Relaxed structures from a DFT study of these cases:
- (cyclopentadienyl)trimethoxohafnium adsorbed on bare C54-TiSi2(001)
- the reaction HfCp(OMe)3 → Hf(C5H5)(OMe)2* + OMe* (HfCp(OMe)3 = (cyclopentadienyl)trimethoxohafnium) on bare C54-TiSi2(001)
- the reaction HfCp(OMe)3 → Hf(OMe)3* + C5H5* (HfCp(OMe)3 = (cyclopentadienyl)trimethoxohafnium) on bare C54-TiSi2(001)
- the reaction HfCp(OMe)3 → C8H13HfO3* + H* (by C-H scission; HfCp(OMe)3 = (cyclopentadienyl)trimethoxohafnium) on bare C54-TiSi2(001)

They can include metastable forms and reference structures, such as a clean host or a free molecule. Learned potentials proposed many of the starting structures, and made any amorphous part.

A slab (C8H14HfO3Si64Ti32), relaxed in r2SCAN+rVV10 with the first 48 atoms held:
122
Lattice="12.5473 0 0 -1.763 12.492 0 0 0 27.5" pbc="T T F"
Si 4.962 0.254 6
Ti 2.242 0.781 6
Si 12.07 1.307 6
Si 9.447 1.816 6
Ti 6.727 2.342 6
Si 4.008 2.869 6
Si 1.384 3.377 6
Ti 11.212 3.904 6
Si 8.493 4.43 6
Si 5.869 4.939 6
Ti 3.15 5.465 6
Si 0.43 5.992 6
Si 10.354 6.5 6
Ti 7.634 7.027 6
Si 4.915 7.553 6
Si 2.292 8.062 6
Ti -0.428 8.588 6
Si 9.4 9.115 6
Si 6.776 9.623 6
Ti 4.057 10.15 6
Si 1.338 10.676 6
Si -1.286 11.184 6
Ti 8.542 11.711 6
Si 5.822 12.238 6
Ti 0 0 8.127
Si 9.828 0.527 8.127
Si 7.204 1.035 8.127
Ti 4.485 1.562 8.127
Si 1.765 2.088 8.127
Si 11.689 2.596 8.127
Ti 8.97 3.123 8.127
Si 6.25 3.65 8.127
Si 3.627 4.158 8.127
Ti 0.907 4.684 8.127
Si 10.735 5.211 8.127
Si 8.112 5.719 8.127
Ti 5.392 6.246 8.127
Si 2.673 6.773 8.127
Si 0.049 7.281 8.127
Ti 9.877 7.808 8.127
Si 7.158 8.334 8.127
Si 4.534 8.842 8.127
Ti 1.814 9.369 8.127
Si -0.905 9.896 8.127
Si 9.019 10.404 8.127
Ti 6.299 10.93 8.127
Si 3.58 11.457 8.127
Si 0.956 11.965 8.127
Si 5.412 2.588 10.247
Ti 2.687 3.138 10.238
Si 4.463 5.2 10.245
Ti -0.859 6.242 10.243
Ti 8.094 9.346 10.247
Si 9.886 11.418 10.238
Ti 6.255 -0.001 10.318
Si 3.519 0.598 10.273
Si 0.891 1.092 10.285
Ti 10.746 1.543 10.298
Si 8.056 2.036 10.268
Si -0.053 3.683 10.34
Si 9.885 4.223 10.278
Ti 7.166 4.693 10.282
Si 1.852 5.68 10.286
Si 8.95 6.771 10.317
Si 6.336 7.279 10.255
Ti 3.604 7.819 10.348
Si 0.9 8.313 10.259
Si 10.823 8.79 10.284
Si 5.368 9.894 10.25
Si 2.736 10.435 10.265
Ti 0.037 10.938 10.343
Si 7.237 11.93 10.362
Si 11.165 0.007 12.306
Si 5.607 1.382 12.337
Si 10.176 2.938 12.284
Si 7.588 3.238 12.301
Si 3.075 1.927 12.441
Ti 4.958 3.899 12.381
Si 2.236 4.345 12.445
Si 6.657 6.118 12.371
Si 4.124 6.326 12.364
Ti 1.449 7.008 12.38
Si 11.222 7.523 12.404
Si 8.552 8.088 12.425
Ti 5.82 8.603 12.356
Si 0.571 9.433 12.398
Si 3.089 9.357 12.429
Ti 10.379 10.107 12.389
Ti 2.149 11.761 12.35
Si -0.564 12.395 12.388
Si -0.375 5.08 12.463
Si 7.667 10.462 12.491
Si 5.099 11.164 12.462
Ti 8.506 0.81 12.622
Ti 0.344 2.379 12.579
Ti 9.404 5.432 12.591
H 5.488 12.072 13.704
O -0.038 2.428 14.52
O 9.39 5.068 14.539
C 9.011 1.357 14.689
Hf 10.6 3.327 14.952
H 10.847 0.183 15.191
H 7.506 2.934 15.202
H 8.697 6.891 15.236
H 1.854 2.094 15.28
C 10.121 0.928 15.49
C 8.378 2.364 15.497
C 0.809 1.932 15.556
C 8.822 5.861 15.579
H 0.639 0.858 15.688
H 0.912 5.04 15.722
H 7.841 5.458 15.852
H -0.3 6.327 15.861
O 11.559 4.421 16.25
C 0.036 5.375 16.295
H 9.481 5.844 16.45
H 0.592 2.458 16.487
C 10.164 1.638 16.714
C 9.069 2.536 16.72
H 0.343 5.554 17.331
H 10.897 1.528 17.501
H 8.822 3.229 17.513

A slab (C8H14HfO3Si64Ti32), relaxed in r2SCAN+rVV10 with the first 48 atoms held:
122
Lattice="12.5473 0 0 -1.763 12.492 0 0 0 27.5" pbc="T T F"
Si 4.962 0.254 6
Ti 2.242 0.781 6
Si 12.07 1.307 6
Si 9.447 1.816 6
Ti 6.727 2.342 6
Si 4.008 2.869 6
Si 1.384 3.377 6
Ti 11.212 3.904 6
Si 8.493 4.43 6
Si 5.869 4.939 6
Ti 3.15 5.465 6
Si 0.43 5.992 6
Si 10.354 6.5 6
Ti 7.634 7.027 6
Si 4.915 7.553 6
Si 2.292 8.062 6
Ti -0.428 8.588 6
Si 9.4 9.115 6
Si 6.776 9.623 6
Ti 4.057 10.15 6
Si 1.338 10.676 6
Si -1.286 11.184 6
Ti 8.542 11.711 6
Si 5.822 12.238 6
Ti 0 0 8.127
Si 9.828 0.527 8.127
Si 7.204 1.035 8.127
Ti 4.485 1.562 8.127
Si 1.765 2.088 8.127
Si 11.689 2.596 8.127
Ti 8.97 3.123 8.127
Si 6.25 3.65 8.127
Si 3.627 4.158 8.127
Ti 0.907 4.684 8.127
Si 10.735 5.211 8.127
Si 8.112 5.719 8.127
Ti 5.392 6.246 8.127
Si 2.673 6.773 8.127
Si 0.049 7.281 8.127
Ti 9.877 7.808 8.127
Si 7.158 8.334 8.127
Si 4.534 8.842 8.127
Ti 1.814 9.369 8.127
Si -0.905 9.896 8.127
Si 9.019 10.404 8.127
Ti 6.299 10.93 8.127
Si 3.58 11.457 8.127
Si 0.956 11.965 8.127
Si 5.423 2.611 10.239
Ti 2.691 3.131 10.24
Ti 7.182 4.681 10.237
Si 4.468 5.204 10.248
Ti 8.091 9.35 10.239
Si 9.864 11.438 10.248
Ti 6.247 0.001 10.307
Si 3.525 0.599 10.275
Si 0.91 1.07 10.285
Ti 10.746 1.552 10.311
Si -0.039 3.631 10.31
Si 9.87 4.217 10.308
Si 1.876 5.684 10.283
Ti -0.854 6.254 10.255
Si 8.939 6.777 10.316
Si 6.358 7.244 10.268
Ti 3.608 7.815 10.319
Si 0.908 8.31 10.264
Si 10.821 8.814 10.262
Si 5.397 9.878 10.25
Si 2.738 10.416 10.254
Ti 0.042 10.943 10.332
Si 8.04 2.051 10.366
Si 7.221 11.967 10.376
Si 11.163 0.031 12.339
Si 5.73 1.457 12.323
Si 11.151 7.6 12.348
Si 5.082 11.028 12.34
Ti 2.22 11.772 12.328
Si 3.129 1.927 12.449
Si 10.183 2.975 12.355
Si 7.569 3.405 12.412
Ti 4.951 3.914 12.4
Si 2.295 4.341 12.449
Si -0.279 5.022 12.362
Si 6.686 5.978 12.371
Si 4.162 6.373 12.353
Ti 1.505 7.026 12.4
Si 8.536 8.137 12.436
Ti 5.848 8.553 12.379
Si 3.106 9.326 12.412
Si 0.573 9.451 12.389
Ti 10.377 10.122 12.376
Si -0.535 12.364 12.377
Si 7.668 10.525 12.45
Ti 0.37 2.346 12.567
Ti 9.35 5.461 12.611
Ti 8.436 0.669 12.897
O -0.028 2.441 14.597
Hf 11.387 4.197 14.556
O 9.572 5.205 14.656
H 1.783 6.135 14.737
H 0.468 7.367 14.915
C 9.571 0.882 15.016
C 7.297 1.172 14.997
H 6.325 1.639 15.041
C 8.537 1.851 15.014
H 8.649 2.925 15.046
C 7.199 12.096 15.013
C 5.796 12.273 14.995
H 10.632 1.075 15.063
H 7.718 11.152 15.066
H 5.057 11.49 15.063
C 0.926 6.468 15.358
H 0.681 0.739 15.531
H 1.789 2.13 15.537
O -0.008 5.441 15.49
H 8.77 6.924 15.478
C 0.742 1.827 15.626
H 7.81 5.444 15.706
C 8.825 5.851 15.681
H 1.341 6.751 16.331
H 0.362 2.125 16.608
H 9.305 5.695 16.652

A slab (C8H14HfO3Si64Ti32), relaxed in r2SCAN+rVV10 with the first 48 atoms held:
122
Lattice="12.5473 0 0 -1.763 12.492 0 0 0 27.5" pbc="T T F"
Si 4.962 0.254 6
Ti 2.242 0.781 6
Si 12.07 1.307 6
Si 9.447 1.816 6
Ti 6.727 2.342 6
Si 4.008 2.869 6
Si 1.384 3.377 6
Ti 11.212 3.904 6
Si 8.493 4.43 6
Si 5.869 4.939 6
Ti 3.15 5.465 6
Si 0.43 5.992 6
Si 10.354 6.5 6
Ti 7.634 7.027 6
Si 4.915 7.553 6
Si 2.292 8.062 6
Ti -0.428 8.588 6
Si 9.4 9.115 6
Si 6.776 9.623 6
Ti 4.057 10.15 6
Si 1.338 10.676 6
Si -1.286 11.184 6
Ti 8.542 11.711 6
Si 5.822 12.238 6
Ti 0 0 8.127
Si 9.828 0.527 8.127
Si 7.204 1.035 8.127
Ti 4.485 1.562 8.127
Si 1.765 2.088 8.127
Si 11.689 2.596 8.127
Ti 8.97 3.123 8.127
Si 6.25 3.65 8.127
Si 3.627 4.158 8.127
Ti 0.907 4.684 8.127
Si 10.735 5.211 8.127
Si 8.112 5.719 8.127
Ti 5.392 6.246 8.127
Si 2.673 6.773 8.127
Si 0.049 7.281 8.127
Ti 9.877 7.808 8.127
Si 7.158 8.334 8.127
Si 4.534 8.842 8.127
Ti 1.814 9.369 8.127
Si -0.905 9.896 8.127
Si 9.019 10.404 8.127
Ti 6.299 10.93 8.127
Si 3.58 11.457 8.127
Si 0.956 11.965 8.127
Si 9.906 4.176 10.25
Ti 7.179 4.692 10.242
Si 1.825 5.744 10.238
Si 9.865 11.455 10.244
Si 3.589 0.476 10.307
Si 0.924 1.033 10.285
Ti 10.741 1.569 10.314
Si 8.024 2.147 10.255
Si 5.383 2.618 10.332
Ti 2.696 3.121 10.324
Si -0.017 3.65 10.288
Si 4.448 5.233 10.335
Ti 11.663 6.25 10.284
Si 8.933 6.76 10.254
Si 6.336 7.238 10.311
Ti 3.612 7.804 10.255
Si 0.882 8.345 10.269
Si 10.813 8.829 10.258
Ti 8.091 9.367 10.319
Si 5.375 9.877 10.261
Si 2.749 10.375 10.325
Ti 0.011 10.915 10.254
Si 7.229 11.955 10.251
Ti 4.535 12.489 10.319
Si 11.264 0.093 12.349
Ti 8.561 0.841 12.314
Si 2.148 4.61 12.308
Si -0.474 12.257 12.35
Si 3.177 1.661 12.366
Si 10.208 3.019 12.352
Si 7.621 3.426 12.413
Si -0.415 4.874 12.388
Ti 9.445 5.48 12.406
Ti 1.305 7.023 12.401
Si 11.165 7.645 12.385
Si 8.612 7.937 12.365
Ti 5.894 8.571 12.409
Si 0.497 9.556 12.365
Ti 10.316 10.139 12.365
Si 7.566 10.831 12.413
Si 5.032 11.036 12.355
Si 5.929 1.39 12.462
Si 6.705 5.874 12.46
Si 4.032 6.613 12.456
Si 3.143 9.018 12.462
Ti 0.451 2.322 12.574
Ti 4.834 3.88 12.589
Ti 2.258 11.688 12.577
O 0.656 2.253 14.396
O 4.33 3.573 14.55
O 2.109 12.031 14.58
Hf 4.721 1.483 14.696
H 7.869 0.724 14.872
H 3.567 5.422 15.063
H 0.629 10.797 15.313
H 1.265 0.603 15.451
C 7.049 1.012 15.517
C 1.307 1.7 15.473
H 2.386 1.993 15.48
C 4.114 4.591 15.518
H 2.281 10.173 15.477
C 1.664 11.075 15.532
H 7.196 3.235 15.585
C 6.737 2.327 15.948
H 5.071 4.968 15.893
H 4.433 11.53 16.075
C 6.207 0.109 16.206
H 0.887 2.06 16.42
H 3.524 4.198 16.35
H 1.717 11.488 16.541
C 5.702 2.229 16.902
C 5.366 0.863 17.057
H 5.245 3.051 17.43
H 4.621 0.472 17.733
